Simulation summary

- amorphous SiO2 with 4.1 Si-CH3 per nm², Cl atom (in Cl3Si; bonded to Si; one of 3 alike) of reacted SiCl4 (split into Cl3Si (on O) and Cl (on Si)), coverage 0.69 per nm²: HSE06 ΔSCF on r2SCAN+rVV10 geometries (remark: not checked against measurements; one small patch, and a learned potential made the glass; other products may be lower) core-level Cl 2p3/2 binding-energy shift (relative to Cl bonded to Si in gaseous SiCl4) -1.37 eV
- the aqueous cleavage of the Si-Si bond of Si(OH)-Si at a corner of a ten-atom cage cut from silicon and capped with H, as on a (111) face (a cluster model of silicon) by water, 3 further explicit waters, in pure water, associative path: ωB97M-V/C-PCM//B3LYP-D4 (remark: this method missed its lab check; in ωB97M-V/SMD it lies below a neighboring minimum, so is no barrier from that side; the vibrations don't confirm a saddle) Gibbs energy of the second transition state relative to the separated reactants (Si-Si breaks, 25 °C) 109.6 kJ/mol
- reaction SnOBr(g) → SnBr(g) + O(g): r2SCAN-D4//ωB97X-D3(BJ) (remark: not checked against measurements) bond dissociation energy at 0 K 3.56 eV
- zirconium trialuminide (Al<sub>3</sub>Zr) [Pm-3m], off-center Cl on the Al site: PBEsol + defect scattering theory (remark: not checked against measurements) residual resistivity in the dilute limit 16.0 μΩ cm per at.%
- hydroxylated m-ZrO<sub>2</sub>(-111) surface (4.5 bridging OH/nm²), reaction Mo(CO)6 → Mo(CO)5* + CO, 1.33 nm² cell: HSE06-D3(BJ)//r2SCAN+rVV10 (remark: not checked against measurements) reaction energy (from the separated reactants to the adsorbed products) -0.48 eV, reaction energy (from the separated reactants to the separated products) -0.28 eV, desorption energy of the gaseous product 0.20 eV
- polar orthorhombic (Pca21) ZrO2 with La on 6.25% of the cation sites, Ce on 3.12% of the cation sites and compensating vacancies on 1.56% of the O sites, stress-free, one quasi-random Zr29La2CeO63 cell, single domain, axis 1 the long one and 3 along the polarization as counted from fluorite: r2SCAN+rVV10 (remark: not checked against measurements) elastic constant C44 79 GPa, elastic constant C55 72 GPa, elastic constant C66 104 GPa
- scission of surface-bound Zn(C<sub>2</sub>H<sub>5</sub>)F into surface-bound ZnF and C<sub>2</sub>H<sub>5</sub> on W(110): r2SCAN+rVV10//rev-vdW-DF2 (remark: the same calculation in rev-vdW-DF2 missed its lab check; an adsorbate has partly split; no saddle, as the path falls straight to the products; further bonds break past the saddle; the top lies below the separated reactants or products) energy of the proposed path's top above the adsorbed reactant -0.08 eV
- gas-phase dissociation iPr-fmd → (CH3)2CHNCHNC(CH3)2 + H, parent molecule: the neutral radical of the N,N'-diisopropylformamidinato ligand: ωB97M-V//ωB97X-D3(BJ) (remark: not checked against measurements) bond dissociation energy at 0 K 1.42 eV
- P_Rh in the first atomic plane of stepped Rh(211): rev-vdW-DF2 (remark: this method missed its lab check on pure metals) substitution energy (P taken from gaseous PH3 minus 3/2 H2, Rh returned to solid Rh) -2.63 eV, segregation energy (from the like site 4.5 Å deep, negative if this site is favored) -2.26 eV
- amorphous indium-gallium oxide (3:1 In:Ga), In atom (bonded to 6 O; 3.94 Å from the defect) at interstitial H (charge +1; as a hydroxyl; nearest metals Ga at 2.3 Å, In at 2.6 Å, In at 2.8 Å, In at 3.0 Å and In at 3.0 Å): DFT (r2SCAN) (remark: such values missed their lab check, which had only other elements; a learned potential made the glass) quadrupole coupling C_Q of ¹¹⁵In 158 MHz, field-gradient asymmetry η 0.70
- GaAl7N8 [Cm], B on N's site, an ordered alloy, on the 4b site with 3 Al + 1 Ga neighbours at a mean 1.90 Å: DFT (r2SCAN) (remark: the spin is unsure) unpaired electrons (charge +4) 0.0, unpaired electrons (charge +2) 0.0, unpaired electrons (charge +1) 3, unpaired electrons (charge 0) 2, unpaired electrons (charge -1) 1, unpaired electrons (charge -2) 0.0
- molybdenum (Mo) [Im-3m], free-standing (111) nanofilm (thickness 0.91 nm), 10 atomic layers: PBEsol on rescaled r2SCAN geometries (remark: not checked against measurements) excess energy over the bulk crystal (0 K) 0.716 eV/atom, excess energy per nominal surface area (0 K) 3.38 J/m²
- reaction Pt(CH<sub>2</sub>)(CH<sub>3</sub>)(CO)<sub>2</sub>* → Pt(CH<sub>3</sub>)(CO)<sub>2</sub>* + CH<sub>2</sub>* on Si-terminated PtSi(011) (axes b < a < c): rev-vdW-DF2 (remark: this method missed its lab check) activation barrier from the adsorbed reactant 0.68 eV
- bare TiN(100) versus amorphous Si3N4 with 4.3 NH2 and 4.3 NH per nm², initial uptake of tricarbonyl(2,3-dimethylbutadiene)ruthenium after the inhibitor bis(dimethylamino)dimethylsilane (100 Pa; a full layer wherever it stays), precursor at 10 Pa: transition-state theory on optB88-vdW//r2SCAN+rVV10 (no better than guessing on published processes) (remark: r2SCAN+rVV10 missed its lab check on sticking probabilities; first steps on ideal surfaces, not a film's selectivity; one patch of a glass that a learned potential made; the slab has a lower form; this approach missed its lab check on selectivity; uptake on TiN(100) is rough) log10 of the uptake rate on TiN(100) over that on Si3N4 (150 °C) -5.5, log10 of the uptake rate on TiN(100) over that on Si3N4 (250 °C) -5.0, log10 of the uptake rate on TiN(100) over that on Si3N4 (350 °C) 10.6
- a-Al<sub>2</sub>O<sub>3</sub> slab with 7.2 surface OH per nm², reaction [C6H5N]H* + Mo(NMe2)4 → [C6H5N]Mo(NMe2)3* + HNMe2 (Mo(NMe2)4 = tetrakis(dimethylamido)molybdenum) at a full inhibitor layer of aniline (bound by aniline + OH* → C6H6N* + H2O; 4.5 per nm²), less one molecule per cell,, 1.11 nm² cell: HSE06-D3(BJ)//r2SCAN+rVV10 (remark: not checked against measurements; one patch of a glass that a learned potential made; the slab has a lower form) reaction energy (from the separated reactants to the adsorbed products) 1.66 eV
- cubic boron nitride, C incorporated on the N sublattice, charge -1, no free-carrier scattering, 1e20 defects/cm³: HSE06 (partly with r2SCAN force constants) + T-matrix and Boltzmann transport (remark: the same calculation in r2SCAN missed its lab check on dopants that give free carriers; the defect's scattering is probably a little low) lattice thermal conductivity at 300 K (free paths limited by boundaries to 20 nm) 68.7 W/(m K), lattice thermal conductivity at 300 K (free paths limited by boundaries to 100 nm) 222 W/(m K), lattice thermal conductivity at 300 K (free paths limited by boundaries to 1000 nm) 567 W/(m K)
- zinc blende AlN with Ca on 12.5% of the cation sites and Si on 12.5% of the cation sites, stress-free, one quasi-random Al36Ca6Si6N48 cell: HSE06 on r2SCAN+rVV10 geometries (remark: not checked against measurements) energy relative to the wurtzite phase 31.3 meV per formula unit
- sixfold-coordinated site on GaF<sub>3</sub>(01-12), reaction Ga* + F* + Hacac(g) → Ga(acac)* + HF(g) at a top Ga atom (originally bonded to 6 F), 2.01 nm² cell: ωB97M-V//r2SCAN+rVV10 (remark: not checked against measurements) reaction energy of the ligand's uptake -1.33 eV
- HfO2 [Pca21], interstitial H, charge 0, spin 1/2, about C1 symmetry, nucleus: Hf with 7 O at 2.08 to 2.25 Å and 1 H at 2.54 Å, 2.54 Å from the atom with the most spin: DD-PBE0 on HSE06 geometries (remark: this charge is never the stable one; the electron may be partly the host's own) net spin on the atom (in its Voronoi cell) 0.181 electrons
- clean (111) surface of platinum, reaction MoO2Cl2 → MoO2Cl* + Cl* at a full inhibitor layer of trimethoxy(propyl)silane (bound by Si(nPr)(OMe)3 → SiC6H15O3* + ½ H2; 1.8 per nm²), 1.67 nm² cell, gas at 10 Pa: transition-state theory on rev-vdW-DF2//r2SCAN+rVV10 (remark: not checked against measurements; from a constrained structure, not a true saddle; the top may be a constrained point on the way into the layer; with estimated vibrations) Arrhenius activation energy of the reaction from the adsorbed state (400 °C) 0.29 eV, log10 of the rate constant of the reaction from the adsorbed state in s⁻¹ (400 °C) 11.0, log10 of the reverse rate constant in s⁻¹ (400 °C) 7.7, log10 of the forward rate per site in s⁻¹, ignoring the reverse reaction (400 °C) 0.9
- monoclinic (P21/c) ZrO2 with Sr on 6.25% of the cation sites and compensating vacancies on 3.12% of the O sites, stress-free, one quasi-random Zr30Sr2O62 cell: HSE06 on r2SCAN+rVV10 geometries (remark: not checked against measurements) energy relative to the polar Pca21 phase -29.1 meV per formula unit
- gas-phase dissociation HfCl3(NEtMe) → HfCl2(NEtMe) + Cl: PBE0-D3(BJ)//ωB97X-D3(BJ) (remark: not checked against measurements) bond dissociation energy at 0 K 5.28 eV
- wurtzite GaN in which Be replaces 12.5% of the cations and 4.17% of the N sites are left vacant for charge compensation, stress-free, one quasi-random Ga42Be6N46 cell, uniform polarization reversal through the layered hexagonal structure: DFT (LDA) (remark: the same calculation in r2SCAN+rVV10 missed its lab check; real films switch at far lower fields) intrinsic coercive field from the path's steepest slope (forward) 43.6 MV/cm, intrinsic coercive field from the path's steepest slope (backward) 40.2 MV/cm
- wurtzite GaN [P63mc], Ca on Ga's site next to a vacancy of N, net spin 0 μB at charge +2 and 1 μB at charge +1: r2SCAN + one-dimensional multiphonon theory with HSE06 coupling (remark: from an extrapolated curve; other routes probably dominate; such values missed their lab check badly, and real capture can be far faster) direct multiphonon capture cross-section at 300 K (electron capture at charge +2) 2.8e-17 cm²
- amorphous gallium-zinc oxide (2:1 Ga:Zn), Ga atom (neighbours O at 1.79, 1.82 and 1.83 Å; nearest metal Ga at 2.87 Å; 2.15 Å from the defect) at an O vacancy holding one H (charge 0; as H on metal; the missing O was bonded to 2 Ga and 1 Zn; nearest metals Zn at 1.6 Å, Ga at 1.9 Å, Ga at 2.2 Å, Zn at 3.3 Å and Zn at 3.6 Å): HSE06 on r2SCAN geometries (remark: a learned potential made the glass; this form is never the stable one in HSE06) net s spin on the atom (in its PAW sphere) 0.021 electrons, net p spin on the atom (in its PAW sphere) 0.062 electrons, net d spin on the atom (in its PAW sphere) 0.020 electrons
- Ni<sub>3</sub>Ga [Pm-3m], (001) antiphase boundary, with a shift of 1/2[110]: LDA on r2SCAN geometries (remark: the same calculation in r2SCAN missed its lab check) fault energy -47.2 mJ/m²
- In-Ga-Zn oxide (amorphous, 4:2:3 metal atomic ratio), Zn atom (bonded to 4 O; 2.77 Å from the defect) at an O vacancy holding two H (charge +2; as one H on metal and a hydroxyl; the missing O was bonded to 3 In; nearest metals In at 2.1 Å, In at 2.5 Å, Zn at 2.8 Å, In at 2.9 Å and Zn at 3.4 Å): DFT (r2SCAN) (remark: such values missed their lab check; a learned potential made the glass) quadrupole coupling C_Q of ⁶⁷Zn 29.7 MHz, field-gradient asymmetry η 0.30
- w-Al<sub>0.83</sub>Sc<sub>0.17</sub>N:Gd with Gd at 4.17% of cation sites, stress-free, one quasi-random Al38Sc8Gd2N48 cell: r2SCAN+rVV10 effective coordination number of N 3.8, mean bond length of N 1.925 Å
- bare WC(0001), ending in W, MoCl5 adsorbed, 0.88 nm² cell: r2SCAN+rVV10 (remark: a lower, reacted state exists; the adsorbed molecule has a nearly broken bond) shortest distance from the molecule's Cl to the surface's W 2.47 Å, elongation of the molecule's most stretched Mo-Cl bond on adsorption 27 %, net Bader charge of the adsorbed molecule -1.83 e
- AlH<sub>2</sub>(N(CH<sub>3</sub>)<sub>2</sub>) adsorbed on Al/Ir-terminated IrAl(110): optB88-vdW//rev-vdW-DF2 (remark: the same calculation in rev-vdW-DF2 missed its lab check on binding energies; a bond is so stretched that an adsorbate may be little more than its pieces) harmonic free energy of adsorption at 10 Pa (200 °C) -2.20 eV, harmonic free energy of adsorption at 10 Pa (300 °C) -1.95 eV, harmonic free energy of adsorption at 10 Pa (400 °C) -1.70 eV
- sinoite (disilicon dinitride oxide), Ag interstitial: DFT (r2SCAN) (remark: this charge state isn't settled) Bader charge of the Ag atom (defect charge -2) -0.15 e, Bader charge of the Ag atom (defect charge -3) -0.36 e
- gas-phase dissociative electron attachment e⁻ + GeH2(vinyl) → GeH(vinyl)⁻ + H: B2GP-PLYP-D3(BJ)//ωB97X-D3(BJ) (remark: not checked against measurements) thermochemical threshold energy at 0 K 1.33 eV